formula & symmetry & system & functional & remark & result \\
\hline
TiAl & P4/mmm & L10 structure, in shear on (001) along [110], other stresses relaxed & r2SCAN & run without spin, though a magnetic state lies lower at the highest stress; past the first instability in r2SCAN & smallest titanium–aluminum separation at maximum stress between atoms that were neighbours at zero strain 2.74 Å; largest separation of initially neighbouring titanium and aluminum atoms at the highest stress reached 3.20 Å; min. Ti-Ti distance at max. stress (neighbors defined at zero strain) 2.72 Å; largest separation of initially neighboring titanium atoms at the highest stress reached 2.80 Å; min. Al-Al distance at max. stress (neighbors defined at zero strain) 2.72 Å; largest separation of initially neighboring aluminum atoms at the highest stress reached 2.80 Å \\
clean (10-10) face of InN & - & reaction InCH3(g) → InCH3* (adsorption of a growth species), 1.61 nm² surface cell & r2SCAN+rVV10 & not checked against measurements & adsorbate binding energy E$_b$ (negative if bound) -2.65 eV \\
non-crystalline In–Ga–Zn oxide with [In]:[Ga]:[Zn] = 1:4:1 & - & Zn atom (bonded to 5 O; 3.50 Å from the defect) at an O vacancy holding two H (charge +2; as one H on metal and a hydroxyl; the missing O was bonded to 1 In, 1 Ga and 1 Zn; nearest metals Ga at 2.1 Å, Zn at 2.2 Å, In at 2.7 Å, Ga at 2.8 Å and Zn at 3.1 Å) & r2SCAN & such values missed their lab check; a learned potential made the glass; the sign means little, as η is near 1 & zinc-67 quadrupolar coupling C_Q -12.1 MHz; asymmetry η$_Q$ of the quadrupole coupling tensor 0.94 \\
interstitial H at the coincidence interface of Si-terminated CoSi2(111) with β-Si3N4(0001) & - & areal solute density 1/0.49 nm⁻², commensurate 4:1 surface cells, θ = 0°, ε(Si$_3$N$_4$) = -1.2%, -1.2% & r2SCAN & this method missed its lab check; an idealized interface, with no sites tried inside the Si3N4; depends on the coverage, as the cell is narrow; may not be fully relaxed; the fracture surfaces are metastable; holds only for this coverage, as the guest rebuilds the face; includes a transfer of charge that parted faces wouldn't have & solute-induced change in the work of separation per solute atom in the Rice-Wang model, solute on the Si$_3$N$_4$ side after fracture (negative = embrittling) -0.58 eV; ΔW$_{sep}$/A, solute on the Si$_3$N$_4$ fracture surface -0.19 J/m2 \\
bare AlN(10-10) & - & etch step SF6(g) → 3 F (each on 1 Al) + SF3 (on 1 N) (SF6 breaking its S-F bond), 0.93 nm² cell & r2SCAN+rVV10 & - & outward dipole moment of the cell with the products adsorbed, relative to the unreacted surface -0.73 e Å \\
Si4O5N2 on Si(001) & - & regular Si-Si bond with added F (charge +1; 0.9 Å into the Si from the interface; nearest its centre are F at 0.4 Å, Si at 1.8 Å and Si at 2.0 Å) in a stack & PBEsol on HSE06 geometries & atoms' shifts narrowly missed their lab check; one small model of the interface & initial-state shift in the 1s binding energy of one oxygen atom caused by the defect centered 4.4 Å away 0.32 eV; initial-state shift in the 2p binding energy of one silicon atom caused by the defect centered 5.0 Å away 0.27 eV; initial-state shift in the 2p binding energy of one silicon atom caused by the defect centered 5.1 Å away 0.30 eV; initial-state shift in the 2p binding energy of one silicon atom caused by the defect centered 5.4 Å away 0.93 eV \\
hydrolytic cleavage of the silicon–oxygen bond of the low-k organosilicate model compound Si(CH$_3$)F$_2$-OSiH$_3$ by H$_3$O⁺ in aqueous acid & - & explicit solvation by 3 further H2O, 1 mol dm⁻³ etchant, by an associative mechanism & ωB97M-V/SMD//B3LYP-D4 & this method missed its lab check; probably too high, as the hydronium must stay beside the bond & electronic energy of the pre-reaction complex with respect to the separated reactants -21.6 kJ/mol; electronic energy of the first transition state (Si-O bond formation) relative to the separated reactants 4.3 kJ/mol; electronic energy of the first intermediate (adduct) relative to the separated reactants 0.0 kJ/mol; electronic energy of the second saddle point (H transfer) relative to the separated-reactant asymptote 31.7 kJ/mol; electronic energy of the second intermediate (adduct) relative to the isolated reactants 20.7 kJ/mol; E$_{elec}$ of the Si–O cleavage/H-transfer transition state TS3 relative to the sum of the isolated reactant energies 22.8 kJ/mol \\
layer of (001)-oriented m-HfO$_2$ with an amorphous SiO$_2$ underlayer & - & O atom (bonded to 1 Si at 1.59 Å and 1 Hf at 1.99 Å with an angle of 141°; 4.6 Å from the defect's centre; 1.3 Å into the amorphous SiO2 from the interface) at an O vacancy (charge -1; spin moment 1 μB; 0.6 Å into the amorphous SiO2 from the interface) in a stack & PBEsol ΔSCF on HSE06 geometries & atoms' shifts narrowly missed their lab check; one small model of the interface; the mean of any spin-split line; includes this model's interface dipole & O 1s binding energy shift with respect to the average peak position within the monoclinic HfO$_2$ without the defect -0.33 eV \\
Si (elemental silicon) & Fd-3m & O interstitial at the vacancy-type Frank partial, Burgers vector 1/3⟨111⟩, line along ⟨110⟩, fault plane (111), core structure: 5/7 ring, with every atom fourfold, one defect per 15.4 Å of line & r2SCAN & this method missed its lab check & dislocation binding energy of the defect with charge 0, positive if attractive 1.42 eV \\
HfZrO$_4$ (hafnium zirconate) & P2$_1$ & rhodium atom occupying a hafnium lattice site, ordered alloy, under the most favorable growth conditions for the defect, Δμ_Rh = -0.32 eV and Δμ_Hf = -8.85 eV relative to the elemental phases & r2SCAN with HSE06 band edges & not checked against measurements & formation energy at the VBM for charge state +2 -0.57 eV; formation energy at the VBM for charge state +1 0.22 eV; formation energy at the VBM for charge state 0 1.60 eV; formation energy at the VBM for charge state -1 3.67 eV; formation energy at the VBM for charge state -2 7.31 eV; formation energy at the VBM for charge state -3 11.36 eV \\
CH$_2$NC(ads) → CHNC(ads) + H(ads) on RuAl(110) with mixed Al/Ru termination & - & - & harmonic transition-state theory on rev-vdW-DF2 & this method missed its lab check on barriers; the barrier may be far too high, as the path may not begin at the reactant's lowest pose & 200 °C forward rate constant, log10(k/s⁻¹) 7.9; 300 °C forward rate constant, log10(k/s⁻¹) 8.6; 400 °C forward rate constant, log10(k/s⁻¹) 9.1; log₁₀(k_−1/s⁻¹), reverse step, per site with θ = 1 for each reacting adsorbate, T = 300 °C 7.2 \\
clean anatase TiO$_2$(101) surface & - & reaction ZnEt* → Zn* + Et* (further dissociation; following ZnEt2 → ZnEt* + Et*; the grafted Zn is bonded to two O of the surface), 1.16 nm² surface cell & RPBE//r2SCAN+rVV10 & not checked against measurements; a lower path may exist & forward activation energy 1.80 eV; backward reaction barrier 0.04 eV \\
zinc-blende gallium monophosphide & - & selenium atom occupying a phosphorus lattice site, at the chemical-potential limit giving the lowest formation energy, Δμ(Se) = -1.38 eV, Δμ(P) = -1.05 eV (elemental references) & r2SCAN with HSE06 band edges & not checked against measurements & formation energy at the VBM for charge state +1 -0.62 eV; formation energy at the VBM for charge state -1 3.91 eV; defect formation energy with E$_F$ halfway between the VBM and CBM 0.50 eV \\
amorphous In-Zn oxide (In:Zn = 1:5) & - & O atom (bonded to 2 In and 2 Zn; 3.97 Å from the defect) at interstitial H (charge +1; as a hydroxyl; nearest metals Zn at 2.3 Å, Zn at 2.4 Å, Zn at 2.8 Å, Zn at 2.8 Å and Zn at 2.8 Å) & HSE06 on r2SCAN geometries & such values missed their lab check; a learned potential made the glass & ¹⁷O NMR quadrupolar coupling parameter C_Q -2.39 MHz \\
reaction 9 MoO2Br2(g) + 13 SiCl4(g) + 26 H2(g) → Mo3Si(s) + 6 MoOBr3(g) + 12 SiO(g) + 52 HCl(g) & - & - & RPBE//rev-vdW-DF2 & this method missed its lab check, putting depositions too far uphill & reaction energy (electronic) 53.18 eV; reaction free energy at 200 °C with each gas at 1 bar 34.78 eV; reaction free energy at 300 °C with each gas at 1 bar 31.02 eV; reaction free energy at 400 °C with each gas at 1 bar 27.30 eV \\
wurtzite zinc monoxide & - & molybdenum atom occupying a zinc lattice site, total spin moment of 0 μB in the +4 charge state and 1 μB in the +3 charge state & DD-r2SCAN & an unsure charge correction; such values missed their lab check & vertical emission energy for radiative capture of an electron by the defect in charge state +4 1.44 eV; vertical absorption energy for exciting a valence band electron to the defect at charge +4 1.91 eV \\
aqueous etch step in which HF breaks the Si-O bond of the Ti-silicate cluster SiF$_3$-OTi(OH)$_3$ & - & explicit solvation by 3 further H2O, 1 mol dm⁻³ etchant, by an associative mechanism & LC-ωPBE-D3(BJ)/SMD//B3LYP-D4 & this method missed its lab check; includes the metal's uptake of water; the metal may hold too few waters; forms with a further bridge, which can be much lower, were left out & ΔG of the reactant complex vs. separated reactants (25 °C) 4.0 kJ/mol; relative Gibbs energy of TS1 (Si-F formation, 25 °C, separated reactants taken as zero) 19.7 kJ/mol; ΔG of the first intermediate (adduct) vs. separated reactants at 25 °C -16.5 kJ/mol; Gibbs free energy of TS2 (2 H transfers) relative to the separated reactants at 25 °C 23.0 kJ/mol; relative free energy at 25 °C of the adduct formed as the second intermediate, with the sum of the isolated reactants set to zero 0.7 kJ/mol; TS3 free energy referenced to the free reactants (Si-O bond making, 25 °C) 12.1 kJ/mol \\
gaseous WCl5(NH2) & - & name: amidopentachlorotungsten & CCSD(T)//ωB97X-D3(BJ) & not checked against measurements & ionization energy without geometry relaxation 10.39 eV; adiabatic ionisation potential (AIP) 9.51 eV; electron affinity at the fixed neutral geometry 3.52 eV; adiabatic electron affinity 3.81 eV; negative-ion vertical detachment energy 3.96 eV \\
amorphous Ga-Zn-O with Ga:Zn = 1:5 & - & Ga atom (bonded to 4 O; 3.69 Å from the defect) at an O vacancy (charge 0; the missing O was bonded to 1 Ga and 3 Zn; nearest metals Ga at 1.6 Å, Zn at 1.7 Å, Zn at 2.6 Å, Zn at 2.8 Å and Ga at 3.2 Å) & HSE06 on r2SCAN geometries & such values missed their lab check; a learned potential made the glass & ⁷¹Ga quadrupolar coupling constant C_Q -13.3 MHz \\
interstitial H near the interface of HfSiO4 on Si(001) & - & 0.1 Å into the Si from interface 2, the lower (001) face of Si against HfSiO4, bonded to 1 O at charge +1, bonded to 1 Si at charge -1 & HSE06 & one site in one model; its rebonding leaves an atom further out short of a bond & total spin magnetisation in charge state -1 0.00 μ_B; closest-neighbor bond length of the H atom, to Si, charge state -1 1.532 Å; q$_{IAO}$(H), charge state -1 -0.15 e \\
the third intermediate in the aqueous cleavage of the Si-O bond of Si(C(CH3)3)(OH)2-OSiH3 (a cluster model of a low-k film or a silane's monolayer) by H3PO4 & - & 3 further explicit waters, etchant at 1 mol/L, associative path; at this point: adduct & ωB97M-V/SMD//B3LYP-D4 & - & Si–O(leaving group) Wiberg bond index 0.30; IAO atomic charge at the Si centre 1.76 e; partial charge on the leaving oxygen from intrinsic atomic orbital analysis -0.84 e \\
the second transition state in the aqueous cleavage of the Si-O bond of Si(OSiH3)2(CH3)-OSiH3 (a cluster model of a low-k organosilicate) by water (helped by F⁻) & - & 3 further explicit waters, etchant at 1 mol/L, associative path; at this point: 2 H transfers & ωB97M-V/SMD//B3LYP-D4 & - & Si–O(leaving group) Wiberg bond index 0.48; IAO atomic charge at the Si centre 1.76 e; partial charge on the leaving oxygen from intrinsic atomic orbital analysis -1.02 e \\
InGaZnO$_4$ in the amorphous state & - & O atom (bonded to 2 In and 1 Zn; 3.34 Å from the defect) at an O vacancy holding two H (charge 0; as one H on metal and a hydroxyl; the missing O was bonded to 3 In; nearest metals In at 2.0 Å, In at 2.2 Å, In at 2.3 Å, Zn at 3.0 Å and In at 3.2 Å) & r2SCAN & not checked against measurements; a learned potential made the glass; includes a lasting rearrangement of the glass; with the core hole its sign may differ & initial-state chemical shift of the O 1s binding energy from its mean in the defect-free film -0.52 eV; initial-state chemical shift of the O 1s XPS binding energy from the same atom's defect-free value -0.01 eV \\
clean (110) face of GaAs & - & reaction GaCl3(g) → GaCl2* + Cl* (dissociative adsorption; GaCl2 goes to the As atom and Cl to the Ga atom) at two bonded surface atoms (bare Ga and bare As), 1.35 nm² surface cell & r2SCAN+rVV10 & - & Bader atomic charge Q(As) of the reacting atom in the transition-state structure -0.72 e; Bader atomic charge Q(Cl) of the reacting atom in the transition-state structure -0.63 e \\